Simulation summary

Ga2AlAsSe3 in Cm, no. 8 by r2SCAN => largest eigenvalue of κ_lat (r2SCAN, phonon BTE, T = 300 K) 15.04 W/mK
SrCa(CO3)2 in Pmc21, no. 26 by r2SCAN => largest eigenvalue of κ_lat (r2SCAN, phonon BTE, T = 300 K) 1.61 W/mK
In3SbSe6 in P-1, no. 2 by r2SCAN+rVV10 => largest eigenvalue of κ_lat (r2SCAN, phonon BTE, T = 300 K) 1.24 W/mK
Y2TeS2 in Immm, no. 71 by r2SCAN+rVV10 => largest eigenvalue of κ_lat (r2SCAN, phonon BTE, T = 300 K) 5.47 W/mK
ZrSnSe4 in P2/m, no. 10, temperature: 300 by r2SCAN+rVV10 (remark: without scattering by electrons) => largest eigenvalue of κ_lat (r2SCAN, phonon BTE, T = 300 K) 3.75 W/mK, mean κ_lat at 300 K with no phonon–isotope scattering (r2SCAN phonon BTE) 2.21 W/mK, lattice thermal conductivity along the a axis at 300 K from the Boltzmann transport equation with r2SCAN 2.05 W/mK, BTE-calculated b-direction phonon thermal conductivity κph at 300 K in r2SCAN 3.75 W/mK, c-axis κ_lat at 300 K from first-principles Boltzmann transport (r²SCAN) 0.79 W/mK
indium arsenide by r2SCAN+rVV10 => largest eigenvalue of κ_lat (r2SCAN, phonon BTE, T = 300 K) 26.81 W/mK
stannite Cu2CdSiTe4 in I-42m, temperature: 300, grain: 50 by r2SCAN => largest eigenvalue of κ_lat (r2SCAN, phonon BTE, T = 300 K) 5.25 W/mK, mean κ_lat at 300 K with no phonon–isotope scattering (r2SCAN phonon BTE) 4.95 W/mK, four-phonon contribution to the total scattering rate of heat-carrying phonons at 300 K (BTE, r2SCAN) 17.3 %, cutoff MFP giving half of the total lattice thermal conductivity at 300 K by the BTE with the r2SCAN meta-GGA 104.8 nm, lattice thermal conductivity along the a axis at 300 K from the Boltzmann transport equation with r2SCAN 5.25 W/mK, BTE-calculated b-direction phonon thermal conductivity κph at 300 K in r2SCAN 5.25 W/mK
Ba2TeBr2 in P-3m1, no. 164 by r2SCAN+rVV10 => largest eigenvalue of κ_lat (r2SCAN, phonon BTE, T = 300 K) 1.85 W/mK
β-lithium gallate by r2SCAN => largest eigenvalue of κ_lat (r2SCAN, phonon BTE, T = 300 K) 23.24 W/mK
Cu2ZnGeTeS3 in Cm, no. 8 by r2SCAN => largest eigenvalue of κ_lat (r2SCAN, phonon BTE, T = 300 K) 7.29 W/mK, mean κ_lat at 300 K with no phonon–isotope scattering (r2SCAN phonon BTE) 6.58 W/mK, four-phonon contribution to the total scattering rate of heat-carrying phonons at 300 K (BTE, r2SCAN) 13.0 %, cutoff MFP giving half of the total lattice thermal conductivity at 300 K by the BTE with the r2SCAN meta-GGA 132.4 nm, lattice thermal conductivity along the a axis at 300 K from the Boltzmann transport equation with r2SCAN 7.29 W/mK, BTE-calculated b-direction phonon thermal conductivity κph at 300 K in r2SCAN 5.82 W/mK
YAsTe in Pnma, no. 62 by r2SCAN+rVV10 => largest eigenvalue of κ_lat (r2SCAN, phonon BTE, T = 300 K) 7.24 W/mK
GeSi7 in P-43m by r2SCAN => largest eigenvalue of κ_lat (r2SCAN, phonon BTE, T = 300 K) 68.64 W/mK
half-Heusler lithium zinc arsenide in F-43m, no. 216 by r2SCAN+rVV10 => largest eigenvalue of κ_lat (r2SCAN, phonon BTE, T = 300 K) 7.30 W/mK
CdInSbTe in Pmn21, no. 31, temperature: 300 by r2SCAN+rVV10 => largest eigenvalue of κ_lat (r2SCAN, phonon BTE, T = 300 K) 5.10 W/mK, mean κ_lat at 300 K with no phonon–isotope scattering (r2SCAN phonon BTE) 4.67 W/mK, four-phonon contribution to the total scattering rate of heat-carrying phonons at 300 K (BTE, r2SCAN) 23.8 %, cutoff MFP giving half of the total lattice thermal conductivity at 300 K by the BTE with the r2SCAN meta-GGA 179.0 nm, lattice thermal conductivity along the a axis at 300 K from the Boltzmann transport equation with r2SCAN 5.10 W/mK, BTE-calculated b-direction phonon thermal conductivity κph at 300 K in r2SCAN 4.11 W/mK
CdGaSbTe in R3m, no. 160, temperature: 300, grain: 50 by r2SCAN+rVV10 => largest eigenvalue of κ_lat (r2SCAN, phonon BTE, T = 300 K) 7.35 W/mK, mean κ_lat at 300 K with no phonon–isotope scattering (r2SCAN phonon BTE) 6.96 W/mK, four-phonon contribution to the total scattering rate of heat-carrying phonons at 300 K (BTE, r2SCAN) 21.6 %, cutoff MFP giving half of the total lattice thermal conductivity at 300 K by the BTE with the r2SCAN meta-GGA 52.5 nm, lattice thermal conductivity along the a axis at 300 K from the Boltzmann transport equation with r2SCAN 7.35 W/mK, BTE-calculated b-direction phonon thermal conductivity κph at 300 K in r2SCAN 7.35 W/mK
Ca2HgZnS4 in I-42m by r2SCAN => largest eigenvalue of κ_lat (r2SCAN, phonon BTE, T = 300 K) 2.01 W/mK
Sc2SeS2 in Immm, no. 71 by r2SCAN+rVV10 => largest eigenvalue of κ_lat (r2SCAN, phonon BTE, T = 300 K) 13.39 W/mK
TlBSe3 in Cc, no. 9 by r2SCAN+rVV10 => largest eigenvalue of κ_lat (r2SCAN, phonon BTE, T = 300 K) 0.68 W/mK
Ca3CdS4 in P-43m, no. 215 by r2SCAN => largest eigenvalue of κ_lat (r2SCAN, phonon BTE, T = 300 K) 5.50 W/mK, lattice thermal conductivity enhancement on isotopic purification at 300 K (r2SCAN) 1.2 %
theta-alumina in C2/m, no. 12 by r2SCAN => largest eigenvalue of κ_lat (r2SCAN, phonon BTE, T = 300 K) 50.67 W/mK
delafossite CuCoO2 in R-3m, no. 166 by r2SCAN => largest eigenvalue of κ_lat (r2SCAN, phonon BTE, T = 300 K) 109.96 W/mK
BaSiN2 in Cmce, no. 64 by r2SCAN => largest eigenvalue of κ_lat (r2SCAN, phonon BTE, T = 300 K) 9.96 W/mK
CuIn2AsTe2 in Cc, no. 9, temperature: 300 by r2SCAN+rVV10 => largest eigenvalue of κ_lat (r2SCAN, phonon BTE, T = 300 K) 6.97 W/mK, mean κ_lat at 300 K with no phonon–isotope scattering (r2SCAN phonon BTE) 6.64 W/mK, four-phonon contribution to the total scattering rate of heat-carrying phonons at 300 K (BTE, r2SCAN) 15.6 %, cutoff MFP giving half of the total lattice thermal conductivity at 300 K by the BTE with the r2SCAN meta-GGA 154.9 nm, lattice thermal conductivity along the a axis at 300 K from the Boltzmann transport equation with r2SCAN 6.83 W/mK, BTE-calculated b-direction phonon thermal conductivity κph at 300 K in r2SCAN 6.04 W/mK
MgZn2S3 in Cc, no. 9, temperature: 300 by r2SCAN => largest eigenvalue of κ_lat (r2SCAN, phonon BTE, T = 300 K) 15.66 W/mK, mean κ_lat at 300 K with no phonon–isotope scattering (r2SCAN phonon BTE) 14.70 W/mK, four-phonon contribution to the total scattering rate of heat-carrying phonons at 300 K (BTE, r2SCAN) 9.5 %, cutoff MFP giving half of the total lattice thermal conductivity at 300 K by the BTE with the r2SCAN meta-GGA 237.6 nm, lattice thermal conductivity along the a axis at 300 K from the Boltzmann transport equation with r2SCAN 15.13 W/mK, BTE-calculated b-direction phonon thermal conductivity κph at 300 K in r2SCAN 13.17 W/mK
AgZnGaSe3 in C2221, no. 20, temperature: 300 by r2SCAN => largest eigenvalue of κ_lat (r2SCAN, phonon BTE, T = 300 K) 1.80 W/mK, mean κ_lat at 300 K with no phonon–isotope scattering (r2SCAN phonon BTE) 1.59 W/mK, four-phonon contribution to the total scattering rate of heat-carrying phonons at 300 K (BTE, r2SCAN) 26.2 %, cutoff MFP giving half of the total lattice thermal conductivity at 300 K by the BTE with the r2SCAN meta-GGA 28.0 nm, lattice thermal conductivity along the a axis at 300 K from the Boltzmann transport equation with r2SCAN 1.31 W/mK, BTE-calculated b-direction phonon thermal conductivity κph at 300 K in r2SCAN 1.63 W/mK
InSiSe3 in R-3, temperature: 300 by r2SCAN+rVV10 => largest eigenvalue of κ_lat (r2SCAN, phonon BTE, T = 300 K) 4.26 W/mK, mean κ_lat at 300 K with no phonon–isotope scattering (r2SCAN phonon BTE) 3.33 W/mK, four-phonon contribution to the total scattering rate of heat-carrying phonons at 300 K (BTE, r2SCAN) 5.0 %, cutoff MFP giving half of the total lattice thermal conductivity at 300 K by the BTE with the r2SCAN meta-GGA 51.3 nm, lattice thermal conductivity along the a axis at 300 K from the Boltzmann transport equation with r2SCAN 4.26 W/mK, BTE-calculated b-direction phonon thermal conductivity κph at 300 K in r2SCAN 4.26 W/mK
AgAlGeTe4 in I-4, no. 82 by r2SCAN+rVV10 => largest eigenvalue of κ_lat (r2SCAN, phonon BTE, T = 300 K) 2.50 W/mK
Be2PbGeAs4 in I-4, no. 82 by r2SCAN => largest eigenvalue of κ_lat (r2SCAN, phonon BTE, T = 300 K) 20.68 W/mK
Sr2TeBr2 in R-3m, no. 166 by r2SCAN+rVV10 => largest eigenvalue of κ_lat (r2SCAN, phonon BTE, T = 300 K) 3.10 W/mK
LiGaTeS in Pna21, no. 33, temperature: 300 by r2SCAN => largest eigenvalue of κ_lat (r2SCAN, phonon BTE, T = 300 K) 6.31 W/mK, mean κ_lat at 300 K with no phonon–isotope scattering (r2SCAN phonon BTE) 5.49 W/mK, four-phonon contribution to the total scattering rate of heat-carrying phonons at 300 K (BTE, r2SCAN) 10.2 %, cutoff MFP giving half of the total lattice thermal conductivity at 300 K by the BTE with the r2SCAN meta-GGA 131.9 nm, lattice thermal conductivity along the a axis at 300 K from the Boltzmann transport equation with r2SCAN 4.95 W/mK, BTE-calculated b-direction phonon thermal conductivity κph at 300 K in r2SCAN 4.88 W/mK
SrAlSiN3 in Cc, no. 9, temperature: 300 by r2SCAN => largest eigenvalue of κ_lat (r2SCAN, phonon BTE, T = 300 K) 20.98 W/mK, mean κ_lat at 300 K with no phonon–isotope scattering (r2SCAN phonon BTE) 18.48 W/mK, four-phonon contribution to the total scattering rate of heat-carrying phonons at 300 K (BTE, r2SCAN) 5.1 %, cutoff MFP giving half of the total lattice thermal conductivity at 300 K by the BTE with the r2SCAN meta-GGA 277.1 nm, lattice thermal conductivity along the a axis at 300 K from the Boltzmann transport equation with r2SCAN 18.09 W/mK, BTE-calculated b-direction phonon thermal conductivity κph at 300 K in r2SCAN 16.40 W/mK
CuInSeS in I212121, no. 24, temperature: 300 by r2SCAN => largest eigenvalue of κ_lat (r2SCAN, phonon BTE, T = 300 K) 6.47 W/mK, mean κ_lat at 300 K with no phonon–isotope scattering (r2SCAN phonon BTE) 6.36 W/mK, four-phonon contribution to the total scattering rate of heat-carrying phonons at 300 K (BTE, r2SCAN) 17.2 %, cutoff MFP giving half of the total lattice thermal conductivity at 300 K by the BTE with the r2SCAN meta-GGA 192.4 nm, lattice thermal conductivity along the a axis at 300 K from the Boltzmann transport equation with r2SCAN 6.47 W/mK, BTE-calculated b-direction phonon thermal conductivity κph at 300 K in r2SCAN 6.36 W/mK